First-principles data

r²SCAN predicts that a neutral selenium antisite on the gold site (SeAu) in K3AuSe2 in R-3c, #167 (24 atoms/cell) has an average displacement of first-nearest-neighbor atoms away from the defect site of 0.198 Å and a greatest distance moved by any host atom of 0.198 Å.
r²SCAN+D3(BJ) gives a neutral selenium-site vacancy (VSe) (next to 2 As) in AlAsSe3 in C2/m, #12 (30 atoms/cell) an average displacement of first-nearest-neighbor atoms away from the defect site of 0.029 Å and a greatest distance moved by any host atom of 0.090 Å.
r²SCAN gives a neutral Cr-on-Ga antisite in CrRh6Ga in P4/mmm (32-atom cell) an average displacement of first-nearest-neighbor atoms away from the defect site of -0.019 Å and a greatest distance moved by any host atom of 0.024 Å.
r²SCAN gives a neutral palladium antisite on the antimony site (PdSb) (site 2 of 3) in Sr2CaPd3Sb4 in P-4m2, #115 (30 atoms/cell) an average displacement of first-nearest-neighbor atoms away from the defect site of 0.089 Å and a greatest distance moved by any host atom of 0.212 Å.
r²SCAN gives a neutral B vacancy (site 2 of 2) in Al2BP3 in Cm (72-atom cell) an average displacement of first-nearest-neighbor atoms away from the defect site of 0.153 Å and a greatest distance moved by any host atom of 0.328 Å.
r²SCAN predicts that a neutral titanium antisite on the gallium site (TiGa) in TiGaAl in I4_1/amd, #141 (24 atoms/cell) has an average displacement of first-nearest-neighbor atoms away from the defect site of 0.001 Å and a greatest distance moved by any host atom of 0.094 Å.
r²SCAN predicts that a neutral calcium-site vacancy (VCa) (6-fold site) in Ca2RhGeSn in C2/m, #12 (30 atoms/cell) has an average displacement of first-nearest-neighbor atoms away from the defect site of -0.074 Å and a greatest distance moved by any host atom of 0.291 Å.
r²SCAN predicts that a neutral F vacancy (site 2 of 3) in Rb4KF5 in Immm (30-atom cell) has an average displacement of first-nearest-neighbor atoms away from the defect site of 0.115 Å and a greatest distance moved by any host atom of 0.125 Å.
r²SCAN+D3(BJ) predicts that a neutral N vacancy (next to 2 S) in VS2N3Cl2 in P-1 (32-atom cell) has an average displacement of first-nearest-neighbor atoms away from the defect site of -0.337 Å and a greatest distance moved by any host atom of 0.614 Å.
r²SCAN predicts that a neutral zirconium-site vacancy (VZr) (next to 3 Mg, 12 Ni and 1 Zr) in MgZr3Ni8 in Cm, #8 (36 atoms/cell) has an average displacement of first-nearest-neighbor atoms away from the defect site of -0.065 Å and a greatest distance moved by any host atom of 0.606 Å.
r²SCAN+rVV10 gives a neutral tungsten antisite on the molybdenum site (WMo) (site 1 of 2) in WMoS2Te2 in Pm, #6 (24 atoms/cell) an average displacement of first-nearest-neighbor atoms away from the defect site of -0.002 Å and a greatest distance moved by any host atom of 0.013 Å.
rVV10 predicts that a neutral germanium-site vacancy (VGe) (site 1 of 3) in Ge5Te6 in C2/m, #12 (33 atoms/cell) has an average displacement of first-nearest-neighbor atoms away from the defect site of -0.063 Å and a greatest distance moved by any host atom of 0.242 Å.
r²SCAN gives a neutral zinc antisite on the gallium site (ZnGa) in YZnGa2 in P4/mmm, #123 (32 atoms/cell) an average displacement of first-nearest-neighbor atoms away from the defect site of -0.023 Å and a greatest distance moved by any host atom of 0.065 Å.
r²SCAN gives a neutral rhodium-site vacancy (VRh) (next to 7 Al and 1 Ti) in TiRh6Al5 in Cmmm, #65 (36 atoms/cell) an average displacement of first-nearest-neighbor atoms away from the defect site of -0.098 Å and a greatest distance moved by any host atom of 0.128 Å.
PBEsol gives a neutral lanthanum-site vacancy (VLa) in La2CrGa6 in Fm-3m, #225 (36 atoms/cell) (remark: not the ground state) an average displacement of first-nearest-neighbor atoms away from the defect site of -0.236 Å and a greatest distance moved by any host atom of 0.261 Å.
r²SCAN gives a neutral Sc vacancy (11-fold site) in Sc8Te in P-62m (27-atom cell) an average displacement of first-nearest-neighbor atoms away from the defect site of -0.043 Å and a greatest distance moved by any host atom of 0.087 Å.
r²SCAN gives a neutral In-on-As antisite (site 3 of 6) in In6GaNAs6 in Cm (42-atom cell) an average displacement of first-nearest-neighbor atoms away from the defect site of 0.131 Å and a greatest distance moved by any host atom of 0.268 Å.
r²SCAN predicts that a neutral gold-site vacancy (VAu) in CaAuF4 in I4/mcm, #140 (24 atoms/cell) has an average displacement of first-nearest-neighbor atoms away from the defect site of 0.071 Å and a greatest distance moved by any host atom of 0.219 Å.
r²SCAN+D3(BJ) gives a neutral Sb-on-Se antisite (6-fold site) in Sb2Se in P-3m1 (36-atom cell) an average displacement of first-nearest-neighbor atoms away from the defect site of 0.036 Å and a greatest distance moved by any host atom of 0.246 Å.
r²SCAN predicts that a neutral silver-site vacancy (VAg) (4-fold site) in Ba2Ag6As5 in I4/mmm, #139 (26 atoms/cell) has an average displacement of first-nearest-neighbor atoms away from the defect site of -0.025 Å and a greatest distance moved by any host atom of 0.097 Å.
r²SCAN predicts that a neutral potassium-site vacancy (VK) in K2HgSnSe4 in I-42m, #121 (32 atoms/cell) has an average displacement of first-nearest-neighbor atoms away from the defect site of -0.054 Å and a greatest distance moved by any host atom of 0.437 Å.
r²SCAN+rVV10 gives a neutral tin antisite on the sulfur site (SnS) (site 3 of 3) in Zr2Sn2S3Se5 in P3m1, #156 (36 atoms/cell) an average displacement of first-nearest-neighbor atoms away from the defect site of 0.123 Å and a greatest distance moved by any host atom of 0.123 Å.
r²SCAN predicts that a neutral palladium-site vacancy (VPd) (site 3 of 3) in Ca4RhPd3 in P4/mmm, #123 (32 atoms/cell) has an average displacement of first-nearest-neighbor atoms away from the defect site of 0.020 Å and a greatest distance moved by any host atom of 0.025 Å.
r²SCAN predicts that a neutral gallium-site vacancy (VGa) in AgGaAl5 in P4/mmm, #123 (28 atoms/cell) has an average displacement of first-nearest-neighbor atoms away from the defect site of -0.042 Å and a greatest distance moved by any host atom of 0.092 Å.